Q: What does DFT (r2SCAN) give for Mg2Zr7 (P-31m)?
A: The shortest Zr–Zr distance is 3.13 Å and the NN Mg–Zr separation is 3.22 Å.

Q: What does r²SCAN+rVV10 give for C16H15NO8 (P-1)?
A: The NN H–O separation is 0.98 Å, the NN H–N separation is 1.02 Å, the NN C–H separation is 1.08 Å, the NN C–O separation is 1.22 Å and the shortest C–C distance is 1.39 Å.

Task: estimate the DFT (r2SCAN) result for Ti6MnFe5 (Cmmm).
Answer: NN Ti–Fe separation 2.54 Å and NN Ti–Mn separation 2.54 Å

Task: estimate the r²SCAN+rVV10 result for LiSbBr4 (P2/m).
Answer: NN Li–Br separation 2.73 Å and NN Sb–Br separation 2.77 Å

Task: estimate the DFT (r2SCAN) result for TiNiPdSn (F-43m).
Answer: NN Ni–Sn separation 2.71 Å, NN Ti–Ni separation 2.71 Å and NN Ti–Pd separation 2.71 Å

Task: estimate the r²SCAN+rVV10 result for La8Sb5Se (I-4).
Answer: NN La–Se separation 3.08 Å and NN La–Sb separation 3.18 Å

Task: estimate the DFT (r2SCAN) result for Y6P5F (C2/m).
Answer: NN Y–P separation 2.73 Å and NN Y–F separation 2.86 Å

Task: estimate the r²SCAN+rVV10 result for (H3O)2UF6 (C2/m).
Answer: NN O–H separation 1.01 Å, NN H–F separation 1.45 Å and NN U–F separation 2.17 Å

Q: What does DFT (r2SCAN) give for PrPdPb (P-62m)?
A: The NN Pd–Pb separation is 2.89 Å and the NN Pr–Pd separation is 3.15 Å.

Task: estimate the r²SCAN+rVV10 result for Pt2SnBi3 (Pm).
Answer: NN Pt–Sn separation 2.67 Å and NN Pt–Bi separation 2.73 Å

Task: estimate the DFT (r2SCAN) result for Sc2FeIr5B2 (P4/mbm).
Answer: NN Ir–B separation 2.19 Å, NN Fe–Ir separation 2.61 Å and NN Sc–B separation 2.63 Å

Task: estimate the DFT (r2SCAN) result for antiperovskite Pr3AlC (Pm-3m).
Answer: NN Pr–C separation 2.58 Å and NN Pr–Al separation 3.64 Å

Q: What does r²SCAN+rVV10 give for C16H10CuN12 (P-1)?
A: The NN N–H separation is 1.03 Å, the NN C–H separation is 1.08 Å, the NN C–N separation is 1.17 Å and the NN Cu–N separation is 1.93 Å.

Task: estimate the DFT (r2SCAN) result for Ba2Pd6SnAs (R-3m).
Answer: NN Pd–As separation 2.44 Å, NN Pd–Sn separation 2.62 Å and NN Ba–Pd separation 3.31 Å

Q: What does DFT (r2SCAN) give for Li5URh6 (Cmmm)?
A: The NN Li–Rh separation is 2.51 Å and the NN U–Rh separation is 2.52 Å.

Q: What does DFT (r2SCAN) give for Zr3Cu4Ga4 (Immm)?
A: The NN Cu–Ga separation is 2.42 Å, the NN Zr–Ga separation is 2.81 Å and the NN Zr–Cu separation is 2.89 Å.

Q: What does DFT (r2SCAN) give for ScZnIn2 (P4/mmm)?
A: The NN Sc–In separation is 3.05 Å and the NN Zn–In separation is 3.05 Å.

Task: estimate the DFT (r2SCAN) result for Hf2Fe2Ir2ZnAl (P-4m2).
Answer: NN Hf–Ir separation 2.67 Å, NN Ir–Al separation 2.67 Å, NN Hf–Fe separation 2.69 Å and NN Fe–Zn separation 2.70 Å

Task: estimate the DFT (r2SCAN) result for Ag3Sn (P63/mmc).
Answer: shortest Ag–Ag distance 2.94 Å and NN Ag–Sn separation 2.98 Å

Task: estimate the r²SCAN+U result for CsTl2NpBr8 (P2/m).
Answer: NN Np–Br separation 2.77 Å, NN Tl–Br separation 2.99 Å and NN Cs–Br separation 3.52 Å

Task: estimate the r²SCAN+rVV10 result for C6H10MnN8O (P-1).
Answer: NN O–H separation 0.98 Å, NN C–H separation 1.08 Å, shortest N–N distance 1.16 Å, NN C–N separation 1.33 Å, NN Mn–N separation 2.16 Å and NN Mn–O separation 2.17 Å

Task: estimate the DFT (r2SCAN) result for YSc2Ru (Cmcm).
Answer: NN Sc–Ru separation 2.71 Å and NN Y–Ru separation 2.85 Å

Q: What does r²SCAN+U give for manganese pyroantimonate (P3_121)?
A: The NN Sb–O separation is 1.94 Å and the NN Mn–O separation is 1.96 Å.

Q: What does DFT (r2SCAN) give for Cu2AuGeS4 (I-42m)?
A: The NN Ge–S separation is 2.25 Å, the NN Cu–S separation is 2.28 Å and the NN Au–S separation is 2.47 Å.

Q: What does DFT (r2SCAN) give for CaNi2Pt (R-3m)?
A: The NN Ni–Pt separation is 2.52 Å, the NN Ca–Ni separation is 2.92 Å and the NN Ca–Pt separation is 2.92 Å.

Task: estimate the DFT (r2SCAN) result for RbTaTeO6 (Imma).
Answer: NN Te–O separation 1.90 Å, NN Ta–O separation 1.95 Å and NN Rb–O separation 3.16 Å

Q: What does DFT (r2SCAN) give for Ag5Au12Al2 (Immm)?
A: The NN Au–Al separation is 2.63 Å, the NN Ag–Au separation is 2.76 Å and the shortest Au–Au distance is 2.86 Å.

Task: estimate the DFT (r2SCAN) result for Bi2MnGeS6 (R3).
Answer: NN Ge–S separation 2.40 Å, NN Mn–S separation 2.47 Å and NN Bi–S separation 2.72 Å

Q: What does DFT (r2SCAN) give for PaGeO4Cl (C2/m)?
A: The NN Ge–O separation is 1.73 Å, the NN Pa–O separation is 2.09 Å and the NN Pa–Cl separation is 2.82 Å.

Task: estimate the DFT (r2SCAN) result for Ba2MgZn3In4 (P-4m2).
Answer: NN Zn–In separation 2.73 Å, NN Mg–In separation 2.86 Å and NN Ba–Zn separation 3.61 Å

Task: estimate the r²SCAN+rVV10 result for CuMnInSe3 (Cm).
Answer: NN Cu–Se separation 2.39 Å, NN Mn–Se separation 2.50 Å and NN In–Se separation 2.57 Å

Task: estimate the r²SCAN+U result for NaLi2Fe(CO3)(PO4) (P2_1).
Answer: NN C–O separation 1.28 Å, NN P–O separation 1.52 Å, NN Li–O separation 1.89 Å, NN Fe–O separation 2.06 Å and NN Na–O separation 2.31 Å